Calculated properties

HSE predicts that Fe3O2F5 (P21/c) has a net moment of 0.00 μB per atom.